First-principles data

Within DFT (r2SCAN), K$_2$Mg$_5$Sn$_3$ (I4/mmm) (at the r2SCAN equilibrium geometry) is found to have a product of bulk resistivity and electron mean free path for current along a, with constant mean free path of 48.3 ×10⁻¹⁶ Ω m², a (ρ₀λ)_c, constant mean free path of 555 ×10⁻¹⁶ Ω m² and a ρ$_{0λ}$ from the directionally averaged conductivity in the constant-mean-free-path approximation of 69.4 ×10⁻¹⁶ Ω m². Li$_2$Si (R$\bar{3}$m) (at the r2SCAN equilibrium geometry) was studied in LAK, where its product of bulk resistivity and electron mean free path for current along a, with constant mean free path equals 17.5 ×10⁻¹⁶ Ω m², its (ρ₀λ)_c, constant mean free path equals 71.4 ×10⁻¹⁶ Ω m² and its ρ$_{0λ}$ from the directionally averaged conductivity in the constant-mean-free-path approximation equals 23.3 ×10⁻¹⁶ Ω m². TiRh$_3$ (Pm$\bar{3}$m) was studied in LAK (remark: not checked against measurements), where its ρ₀λ figure of merit in the constant-mean-free-path approximation equals 7.27 ×10⁻¹⁶ Ω m². Within DFT (r2SCAN), lithium monoboride (P6$_3$/mmc) (remark: not checked against measurements; the lattice has imaginary phonons at 295 K in one or more functionals) is found to have a product of bulk resistivity and electron mean free path for current along a, with constant mean free path of 61.9 ×10⁻¹⁶ Ω m², a (ρ₀λ)_c, constant mean free path of 7.21 ×10⁻¹⁶ Ω m² and an orientation-averaged ρ₀λ figure of merit in the constant-mean-free-path approximation of 17.5 ×10⁻¹⁶ Ω m². YCuP$_2$ (P4/nmm) (at the r2SCAN equilibrium geometry) was studied in hybrid DFT (HSE06), where its product of bulk resistivity and electron mean free path for current along a, with constant mean free path equals 13.2 ×10⁻¹⁶ Ω m², its (ρ₀λ)_c, constant mean free path equals 412 ×10⁻¹⁶ Ω m² and its ρ$_{0λ}$ from the directionally averaged conductivity in the constant-mean-free-path approximation equals 19.5 ×10⁻¹⁶ Ω m². Within r²SCAN with spin–orbit coupling, Ta$_2$Be$_{17}$ (R$\bar{3}$m) (at the r2SCAN equilibrium geometry) is found to have a product of bulk resistivity and electron mean free path for current along a, with constant mean free path of 16.5 ×10⁻¹⁶ Ω m², a (ρ₀λ)_c, constant mean free path of 14.6 ×10⁻¹⁶ Ω m² and a ρ$_{0λ}$ from the directionally averaged conductivity in the constant-mean-free-path approximation of 15.8 ×10⁻¹⁶ Ω m². Within r²SCAN with spin–orbit coupling, BaIr$_2$B$_2$ (I4/mmm) (at the r2SCAN equilibrium geometry) is found to have a product of bulk resistivity and electron mean free path for current along a, with constant mean free path of 24.1 ×10⁻¹⁶ Ω m², a (ρ₀λ)_c, constant mean free path of 45.3 ×10⁻¹⁶ Ω m² and a ρ$_{0λ}$ from the directionally averaged conductivity in the constant-mean-free-path approximation of 28.6 ×10⁻¹⁶ Ω m². Within r²SCAN with spin–orbit coupling, TiRuP (P$\bar{6}$2m) (at the r2SCAN equilibrium geometry) is found to have a product of bulk resistivity and electron mean free path for current along a, with constant mean free path of 28.5 ×10⁻¹⁶ Ω m², a (ρ₀λ)_c, constant mean free path of 8.00 ×10⁻¹⁶ Ω m² and a ρ$_{0λ}$ from the directionally averaged conductivity in the constant-mean-free-path approximation of 15.4 ×10⁻¹⁶ Ω m². FeB-type hafnium monosilicide (Pnma) was studied in hybrid DFT (HSE06) (remark: not checked against measurements), where its product of bulk resistivity and electron mean free path for current along a, with constant mean free path equals 34.0 ×10⁻¹⁶ Ω m², its product of bulk resistivity and electron mean free path for current along b, with constant mean free path equals 30.4 ×10⁻¹⁶ Ω m², its (ρ₀λ)_c, constant mean free path equals 35.3 ×10⁻¹⁶ Ω m² and its orientation-averaged ρ₀λ figure of merit in the constant-mean-free-path approximation equals 33.1 ×10⁻¹⁶ Ω m². Sr$_4$In$_2$N (I4$_1$/amd) (at the r2SCAN equilibrium geometry) was studied in DFT-PBEsol, where its product of bulk resistivity and electron mean free path for current along a, with constant mean free path equals 28.5 ×10⁻¹⁶ Ω m², its (ρ₀λ)_c, constant mean free path equals 177 ×10⁻¹⁶ Ω m² and its ρ$_{0λ}$ from the directionally averaged conductivity in the constant-mean-free-path approximation equals 39.6 ×10⁻¹⁶ Ω m². Within LAK, YNi$_2$Si$_2$ (I4/mmm) (at the r2SCAN equilibrium geometry) is found to have a product of bulk resistivity and electron mean free path for current along a, with constant mean free path of 11.7 ×10⁻¹⁶ Ω m², a (ρ₀λ)_c, constant mean free path of 8.61 ×10⁻¹⁶ Ω m² and a ρ$_{0λ}$ from the directionally averaged conductivity in the constant-mean-free-path approximation of 10.4 ×10⁻¹⁶ Ω m². Li2RhGa (F-43m) (r2SCAN structure) was studied in DFT (r2SCAN), where its ρ₀λ figure of merit in the constant-mean-free-path approximation equals 9.56 ×10⁻¹⁶ Ω m². Nb4NiSi (P4/mcc) (r2SCAN structure) was studied in r²SCAN with spin–orbit coupling, where its product of bulk resistivity and electron mean free path for current along a, with constant mean free path equals 23.1 ×10⁻¹⁶ Ω m², its (ρ₀λ)_c, constant mean free path equals 11.0 ×10⁻¹⁶ Ω m² and its ρ$_{0λ}$ from the directionally averaged conductivity in the constant-mean-free-path approximation equals 16.9 ×10⁻¹⁶ Ω m². B20 PtGa (at the r2SCAN equilibrium geometry) was studied in DFT-PBEsol, where its ρ₀λ figure of merit in the constant-mean-free-path approximation equals 26.0 ×10⁻¹⁶ Ω m². Within hybrid DFT (HSE06), Li2CdPb (Fm-3m) (r2SCAN structure) is found to have a ρ₀λ figure of merit in the constant-mean-free-path approximation of 11.8 ×10⁻¹⁶ Ω m². La$_2$MgNi$_2$ (P4/mbm) (at the r2SCAN equilibrium geometry) was studied in hybrid DFT (HSE06), where its product of bulk resistivity and electron mean free path for current along a, with constant mean free path equals 20.9 ×10⁻¹⁶ Ω m², its (ρ₀λ)_c, constant mean free path equals 14.9 ×10⁻¹⁶ Ω m² and its ρ$_{0λ}$ from the directionally averaged conductivity in the constant-mean-free-path approximation equals 18.4 ×10⁻¹⁶ Ω m².